Calculated properties

* rhombohedral TiMoN$_2$ in R$\bar{3}$m: GGA-PBE DOS near E$_F$ (about ±0.2 eV) 0.559 states/eV per atom, ⟨v$_F$⟩ 5.275 10⁵ m/s
* WTiV2Si4 in Pmm2: RPBE DOS near E$_F$ (about ±0.2 eV) 0.482 states/eV per atom
* trigonal NbMoS$_3$Se in P3m1, +0.5% uniaxial strain along [1-100]: GGA-PBE DOS near E$_F$ (about ±0.2 eV) 0.447 states/eV per atom
* CoNiAl in F-43m: GGA-PBEsol DOS near E$_F$ (about ±0.2 eV) 1.666 states/eV per atom, ⟨v$_F$⟩ 1.670 10⁵ m/s, degree of spin polarisation around E$_F$ -70.52 %, maximum site-projected spin moment 1.309 μB, directionally averaged bare plasma frequency 5.405 eV, mean ρ$_0$ × λ over crystal directions 8.893 10⁻¹⁶ Ω m²
* tetragonal PdNiGe in P4/nmm: r²SCAN DOS near E$_F$ (about ±0.2 eV) 0.155 states/eV per atom
* monoclinic Ti$_2$Nb$_3$N$_5$ in C2/m, +2% uniaxial strain along [100], other dimensions held: GGA-PBEsol DOS near E$_F$ (about ±0.2 eV) 0.432 states/eV per atom, strain energy 5.635 meV per atom, uniaxial stress (+ tensile, − compressive) 9.263 GPa
* tetragonal InH$_2$F in P4/mmm, -0.75% uniaxial strain along [001]: LAK DOS near E$_F$ (about ±0.2 eV) 0.044 states/eV per atom
* tetragonal MnFeNi$_6$ in P4/mmm: WC DOS near E$_F$ (about ±0.2 eV) 0.724 states/eV per atom, degree of spin polarisation around E$_F$ -39.72 %, maximum site-projected spin moment 3.274 μB
* tetragonal NbS$_2$ in I4$_1$/amd: GGA-PBE DOS near E$_F$ (about ±0.2 eV) 0.368 states/eV per atom
* hexagonal SnVS$_2$Se$_2$ in P$\bar{6}$m2: PBE+D3(BJ) DOS near E$_F$ (about ±0.2 eV) 0.273 states/eV per atom, degree of spin polarisation around E$_F$ -46.00 %, maximum site-projected spin moment 0.909 μB
* TaTi3Si2Ge2 in Pmmm, +4.5% uniaxial strain along [010]: GGA-PBE DOS near E$_F$ (about ±0.2 eV) 0.631 states/eV per atom, strain energy 11.74 meV per atom, uniaxial stress (+ tensile, − compressive) 5.500 GPa
* Cu2NiSn in Cmcm, +1% biaxial strain in the (001) plane, other dimensions held: LDA DOS near E$_F$ (about ±0.2 eV) 0.435 states/eV per atom, strain energy 2.515 meV per atom, mean in-plane stress σ$_∥$ (positive = tensile) 3.260 GPa
* tetragonal TiMoN in I4$_1$md, +2.4% uniaxial strain along [100]: SCAN DOS near E$_F$ (about ±0.2 eV) 0.739 states/eV per atom
* NaTiSSe in Pmm2: r²SCAN DOS near E$_F$ (about ±0.2 eV) 0.294 states/eV per atom, ⟨v$_F$⟩ 0.890 10⁵ m/s, degree of spin polarisation around E$_F$ 99.29 %, maximum site-projected spin moment 0.919 μB
* monoclinic Pt$_4$SiHf$_3$ in Pm: r²SCAN DOS near E$_F$ (about ±0.2 eV) 0.456 states/eV per atom
* ZrPtSi4 in Amm2: RPBE DOS near E$_F$ (about ±0.2 eV) 0.468 states/eV per atom
* cubic Mn$_4$N in P$\bar{4}$3m: LDA (remark: doubtful) DOS near E$_F$ (about ±0.2 eV) 1.304 states/eV per atom
* cubic CrFe$_2$Si in Fm$\bar{3}$m: GGA-PBE DOS near E$_F$ (about ±0.2 eV) 1.314 states/eV per atom, ⟨v$_F$⟩ 1.011 10⁵ m/s, degree of spin polarisation around E$_F$ 99.85 %, maximum site-projected spin moment 1.471 μB
* monoclinic TaNb$_3$C$_4$ in Pm, on the lattice of TaNb3N4: r²SCAN DOS near E$_F$ (about ±0.2 eV) 0.538 states/eV per atom
* monoclinic TiTaWSi$_6$ in P2: GGA-PBEsol DOS near E$_F$ (about ±0.2 eV) 0.345 states/eV per atom
* rhombohedral WPt in R$\bar{3}$m: r²SCAN DOS near E$_F$ (about ±0.2 eV) 0.799 states/eV per atom, ⟨v$_F$⟩ 6.397 10⁵ m/s
* rhombohedral RuCoSi$_4$ in R$\bar{3}$m, at 4 GPa: GGA-PBE DOS near E$_F$ (about ±0.2 eV) 0.350 states/eV per atom
* Hf3Se4Te2 in P3m1: optB88-vdW DOS near E$_F$ (about ±0.2 eV) 0.130 states/eV per atom
* rock-salt TaC: r2SCAN+rVV10 DOS near E$_F$ (about ±0.2 eV) 0.296 states/eV per atom, ⟨v$_F$⟩ 10.26 10⁵ m/s, Voigt–Reuss–Hill shear modulus 232.0 GPa, VRH Young's modulus 568.9 GPa, C$_{11}$ 759.3 GPa, C$_{12}$ 139.6 GPa; vs experiment: shear modulus = 221 GPa, Young's modulus = 538 GPa (preferred value), C11 = 595 GPa (B1, single crystal, ultrasonics), C12 = 150 GPa (B1, single crystal, neutron data)